Simulation summary

| formula | symmetry | functional | r2SCAN gap with the coupling [eV] | lab value |
|---|---|---|---|---|
| Sr4CeTh3P8 | R-3m, rhombohedral | r2SCAN+SOC | 0.68 | - |
| C7H13N5 | P-1, triclinic | r2SCAN+SOC | 5.68 | - |
| C15H8Br2O3 | P-1 | r2SCAN+SOC | 2.35 | - |
| NaBeBO3 | P-1, triclinic | r2SCAN+SOC | 5.43 | - |
| TeSe | P2_12_12_1, orthorhombic | r2SCAN+SOC | 0.84 | Se0.5Te0.5 (alloy, P3121): optical gap = 0.75 eV (approximate, nominal composition, optical absorption) |
| K2Hf(AsO4)2 | P-3, trigonal | r2SCAN+SOC | 4.99 | - |
| ordered BBr0.5Cl2.5 | Pm, monoclinic | r2SCAN+SOC | 4.50 | - |
| Ba6Bi2Te3O18 | Immm | r2SCAN+SOC | 2.30 | - |
| CsBaAs3 | C2/m, monoclinic | r2SCAN+SOC | 0.74 | - |
| CsTlRuCl6 | P312, trigonal | r2SCAN+SOC | 0.74 | - |
| K14Ba2O9 | P-3 | r2SCAN+SOC | 1.94 | - |
| C9H10O4 | P1, triclinic | r2SCAN+SOC | 3.28 | - |
| Rb2ZnSnTe4 | I-42m, tetragonal | r2SCAN+SOC | 0.80 | - |
| CsCuHgS2 | P2/c, monoclinic | r2SCAN+SOC | 1.83 | - |
| LaZnPO | R-3m | r2SCAN+SOC | 1.43 | LaZnPO (P4/nmm): band gap = 1.5 eV (approximate) |
| C13H13NO4 | P-1 | r2SCAN+SOC | 2.44 | - |
| C34H26 | P-1, triclinic | r2SCAN+SOC | 2.40 | - |
| Cs2NaSbF6 | R-3m, rhombohedral | r2SCAN+SOC | 4.23 | - |
| RbAl(NH2)4 | P4/n, tetragonal | r2SCAN+SOC | 3.90 | - |
| Cs2NbOCl5 | I4mm, tetragonal | r2SCAN+SOC | 2.36 | - |
| β-Na2UO4 | Pbca, orthorhombic | r2SCAN+SOC | 1.91 | - |
| Sn5O(PO4)6 | R-3, rhombohedral | r2SCAN+SOC | 3.51 | - |
| Sr2Zn3As2O2 | I4/mmm, tetragonal | r2SCAN+SOC | 0.97 | - |
| Ba2HfF8 | Pnma, orthorhombic | r2SCAN+SOC | 7.64 | - |
| TlGeAsO6 | P312 | r2SCAN+SOC | 1.35 | - |
| SrHgCd2F8 | Pmmm, orthorhombic | r2SCAN+SOC | 2.94 | - |
| Tl4InCl5 | I4 | r2SCAN+SOC | 2.26 | - |
| Ca3Ga3N5 | P-1, triclinic | r2SCAN+SOC | 2.25 | - |
| C6H7N3OS | P-1, triclinic | r2SCAN+SOC | 2.37 | - |
| Ga2AlSb3 | I-4m2, tetragonal | r2SCAN+SOC | 0.64 | - |
| Rb2PbCeSe4 | P2/m, monoclinic | r2SCAN+SOC | 0.41 | - |
| Ba3LaInS6 | R-3c, rhombohedral | r2SCAN+SOC | 2.82 | - |